* Ni4AgCu4Sn3 (space group Cm), Al_{Sn} center (next to 2 Ag, 6 Cu and 4 Ni), substitution level 1/9: r2SCAN unit-cell edge length a 13.76 angstrom, unit cell dimension b 3.702 angstrom, unit-cell parameter c 7.749 angstrom, avg. dopant–NN distance (12 neighbors) 2.636 angstrom, relative variation of the volume per atom -1.409 %
* BiGaSe3(110) slab (space group P21/m), 13.9 Å thick: LDA electron affinity (EA) 4.67 eV
* In3Si3PTe8 (space group C2/m), large pair separation: HSE06+D3(BJ) computed largest E_g near the Fermi energy 0.855 eV, computed E_gap (HOMO-LUMO) 0.000 eV
* HfTi3C3N (space group R3m), Bi_{Hf} center, substitution level 1/4: PET-OMat-S (machine-learned potential) substitution energy 8.10 eV
* Sc4RhPd3(110) slab (space group P4/mmm), 4.5 Å thick: r2SCAN mean density of states in a window of roughly ±0.2 eV centred on E_F 0.722 states/eV per atom
* Y5Hf3N8 (space group R-3m), neutral Hf interstitial, 32-atom cell, from the pure elements: WC (remark: doubtful: it includes the strain energy of another functional's geometry) energy of formation 10.91 eV
* Ti2Te3 (space group C2/m), (100) surface, 12.0 Å film: r2SCAN mean density of states in a window of roughly ±0.2 eV centred on E_F 0.642 states/eV per atom
* Sc2TiO5 (space group Cmcm), (010) surface, 10.2 Å film: HSE06 computed band gap E_g 4.93 eV